Computed values

When a freestanding 1.02-nm-diameter nanowire oriented along the [110] direction of TaN (Fm-3m) (24 atoms per repeat, as Ta12N12, 300 K, current along the wire, by projection on atomic spheres) is calculated with DFT-r2SCAN (remark: magnetic here, unlike the bulk, perhaps spuriously; another spin state competes), the G_undercoordinated/G_total (ballistic) is 63.0 %. We ran DFT-r2SCAN on a freestanding 1.12 nm (101) film of CuAl2 (I4/mcm) (18 atomic layers, both faces Al-terminated and cut 0.34 Å above the next Cu layer, with 4.3 F atoms/nm² adsorbed in an ordered layer on the top face, 300 K, current along [1-1-1], by projection on atomic spheres) and found that its relative contribution of adsorbed fluorine to the ballistic conductance is 1.0 %, its relative contribution of atomic layer 1 from the top (aluminum) to the ballistic conductance is 2.1 %, its relative contribution of atomic layer 2 from the top (copper) to the ballistic conductance is 8.6 %, its relative contribution of atomic layer 3 from the top (aluminum) to the ballistic conductance is 4.0 %, its relative contribution of atomic layer 4 from the top (aluminum) to the ballistic conductance is 4.0 % and its relative contribution of atomic layer 5 from the top (copper) to the ballistic conductance is 8.9 %. When a freestanding 1.11 nm (001) film of NiSi (Pnma) (16 atomic layers, both faces Si-terminated and cut 0.59 Å above the next Ni layer, with 5.9 O atoms/nm² adsorbed in an ordered layer on the top face, 300 K, current along [010], by projection on atomic spheres) is calculated with DFT-r2SCAN, the relative contribution of atomic layer 6 from the top (nickel) to the ballistic conductance is 9.7 %, the relative contribution of atomic layer 7 from the top (nickel) to the ballistic conductance is 9.0 %, the relative contribution of atomic layer 8 from the top (silicon) to the ballistic conductance is 2.4 %, the relative contribution of atomic layer 9 from the top (silicon) to the ballistic conductance is 2.6 %, the relative contribution of atomic layer 10 from the top (nickel) to the ballistic conductance is 9.4 % and the relative contribution of atomic layer 11 from the top (nickel) to the ballistic conductance is 10.5 %. When a freestanding 0.39 nm (111) film of HfN (Fm-3m) (3 atomic layers, both faces Hf-terminated, 300 K, current along [10-1], by projection on atomic spheres) is calculated with DFT-r2SCAN (remark: magnetic here, unlike the bulk, perhaps spuriously), the relative contribution of atomic layer 1 from the top (hafnium) to the ballistic conductance is 47.7 % and the relative contribution of atomic layer 2 from the top (nitrogen) to the ballistic conductance is 4.7 %. We ran DFT-PBEsol on a freestanding 1.84 nm (110) film of Co (Fm-3m) (15 atomic layers, 300 K, current along [1-10], by projection on atomic spheres) (remark: a lower magnetic state may have been missed) and found that its fraction of the ballistic conductance carried by layer 1 from the top is 6.5 %, its fraction of the ballistic conductance carried by layer 2 from the top is 5.9 %, its fraction of the ballistic conductance carried by layer 3 from the top is 7.1 %, its fraction of the ballistic conductance carried by layer 4 from the top is 6.3 %, its fraction of the ballistic conductance carried by layer 5 from the top is 6.8 % and its fraction of the ballistic conductance carried by layer 6 from the top is 6.9 %. When a freestanding 1.76 nm (100) film of Nb3Al (Pm-3n) (13 atomic layers, both faces Al/Nb-terminated, 300 K, current along the more conductive in-plane <100> axis, by projection on atomic spheres) is calculated with DFT-r2SCAN (remark: magnetic here, unlike the bulk, perhaps spuriously; functionals differ widely on its moments), the fraction of the ballistic conductance carried by layer 1 from the top (Al/Nb) is 8.0 %, the relative contribution of atomic layer 2 from the top (niobium) to the ballistic conductance is 4.7 %, the fraction of the ballistic conductance carried by layer 3 from the top (Al/Nb) is 8.8 %, the relative contribution of atomic layer 4 from the top (niobium) to the ballistic conductance is 5.7 %, the fraction of the ballistic conductance carried by layer 5 from the top (Al/Nb) is 10.7 % and the relative contribution of atomic layer 6 from the top (niobium) to the ballistic conductance is 5.8 %. When a freestanding 1.04 nm (100) film of RuAl (Pm-3m) (7 atomic layers, both faces Al-terminated, with 5.6 O atoms/nm² adsorbed in an ordered layer on the top face, 300 K, current along [010], by projection on atomic spheres) is calculated with DFT-r2SCAN, the relative contribution of atomic layer 7 from the top (aluminum) to the ballistic conductance is 0.9 %. We ran DFT-r2SCAN on a free-standing 4.71 nm thick (010) film of ZrSi2 (Cmcm) (31 atomic layers, both faces Si-terminated and cut 2.14 Å above the next Zr layer, 300 K, current along [001], by projection on atomic spheres) and found that its relative contribution of atomic layer 13 from the top (silicon) to the ballistic conductance is 0.9 %, its relative contribution of atomic layer 14 from the top (silicon) to the ballistic conductance is 0.9 %, its relative contribution of atomic layer 15 from the top (zirconium) to the ballistic conductance is 5.3 % and its relative contribution of atomic layer 16 from the top (silicon) to the ballistic conductance is 2.1 %. We ran DFT-r2SCAN on a freestanding 3.99 nm (110) film of Nb (Im-3m) (17 atomic layers, 300 K, current along [1-1-1], by projection on atomic spheres) (remark: a lower magnetic state may have been missed) and found that its fraction of the ballistic conductance carried by layer 1 from the top is 5.7 %, its fraction of the ballistic conductance carried by layer 2 from the top is 4.6 %, its fraction of the ballistic conductance carried by layer 3 from the top is 5.9 %, its fraction of the ballistic conductance carried by layer 4 from the top is 6.0 %, its fraction of the ballistic conductance carried by layer 5 from the top is 6.2 % and its fraction of the ballistic conductance carried by layer 6 from the top is 6.1 %. We ran DFT-r2SCAN on a freestanding 3.1 nm (110) film of PtAl (P2_13) (54 atomic layers, both faces Al-terminated and cut 0.65 Å above the next Al/Pt layer, 300 K, current along [001], by projection on atomic spheres) and found that its relative contribution of atomic layer 25 from the top (aluminum) to the ballistic conductance is 0.2 %, its fraction of the ballistic conductance carried by layer 26 from the top (Al/Pt) is 1.9 %, its relative contribution of atomic layer 27 from the top (platinum) to the ballistic conductance is 1.7 %, its relative contribution of atomic layer 28 from the top (platinum) to the ballistic conductance is 1.7 %, its fraction of the ballistic conductance carried by layer 29 from the top (Al/Pt) is 1.9 % and its relative contribution of atomic layer 30 from the top (aluminum) to the ballistic conductance is 0.2 %. When a free-standing 1.49 nm thick (110) film of AuAl2 (Fm-3m) (7 atomic layers, 300 K, current along [1-10], by projection on atomic spheres) is calculated with DFT-r2SCAN, the fraction of the ballistic conductance carried by layer 1 from the top (Al/Au) is 17.0 %, the fraction of the ballistic conductance carried by layer 2 from the top (Al/Au) is 13.5 %, the fraction of the ballistic conductance carried by layer 3 from the top (Al/Au) is 13.3 % and the fraction of the ballistic conductance carried by layer 4 from the top (Al/Au) is 12.5 %. When a free-standing 1.1 nm thick (100) film of CoSi (P213) (20 atomic layers, both faces Co/Si-terminated and cut 0.87 Å above the next Co/Si layer, with 5.2 N atoms/nm² adsorbed in an ordered layer on the top face, 300 K, current along the more conductive in-plane <100> axis, by projection on atomic spheres) is calculated with DFT-r2SCAN (remark: magnetic here, unlike the bulk, perhaps spuriously; functionals differ widely on its moments; the adsorbed layer is unstable against desorbing as molecules), the relative contribution of atomic layer 6 from the top (silicon) to the ballistic conductance is 0.5 %, the relative contribution of atomic layer 7 from the top (silicon) to the ballistic conductance is 0.5 %, the relative contribution of atomic layer 8 from the top (cobalt) to the ballistic conductance is 6.4 %, the relative contribution of atomic layer 9 from the top (cobalt) to the ballistic conductance is 9.0 %, the relative contribution of atomic layer 10 from the top (silicon) to the ballistic conductance is 0.5 % and the relative contribution of atomic layer 11 from the top (silicon) to the ballistic conductance is 0.5 %. When a freestanding 2.4 nm (0001) film of TaSi2 (P6_222) (11 atomic layers, 300 K, current along [11-20], by projection on atomic spheres) is calculated with DFT-r2SCAN, the fraction of the ballistic conductance carried by layer 1 from the top (Ta/Si) is 20.7 %, the fraction of the ballistic conductance carried by layer 2 from the top (Ta/Si) is 10.3 %, the fraction of the ballistic conductance carried by layer 3 from the top (Ta/Si) is 7.4 %, the fraction of the ballistic conductance carried by layer 4 from the top (Ta/Si) is 4.9 %, the fraction of the ballistic conductance carried by layer 5 from the top (Ta/Si) is 6.8 % and the fraction of the ballistic conductance carried by layer 6 from the top (Ta/Si) is 5.7 %. When a freestanding 3.89 nm (010) film of HfSi2 (Cmcm) (26 atomic layers, both faces Si-terminated and cut 2.10 Å above the next Hf layer, 300 K, current along [001], by projection on atomic spheres) is calculated with DFT-r2SCAN, the relative contribution of atomic layer 13 from the top (silicon) to the ballistic conductance is 1.1 %. When a free-standing 1.05 nm thick (001) film of Ni2Si (Pnma) (18 atomic layers, both faces Ni-terminated and cut 0.64 Å above the next Si layer, 300 K, current along [010], by projection on atomic spheres) is calculated with DFT-r2SCAN, the relative contribution of atomic layer 7 from the top (nickel) to the ballistic conductance is 8.8 %, the relative contribution of atomic layer 8 from the top (silicon) to the ballistic conductance is 1.1 % and the relative contribution of atomic layer 9 from the top (nickel) to the ballistic conductance is 8.4 %. We ran DFT-r2SCAN on a free-standing 0.64 nm thick (11-20) film of Al3Ir (P63/mmc) (3 atomic layers, 300 K, current along [1-100], by projection on atomic spheres) and found that its fraction of the ballistic conductance carried by layer 1 from the top (Al/Ir) is 35.8 % and its fraction of the ballistic conductance carried by layer 2 from the top (Al/Ir) is 28.4 %.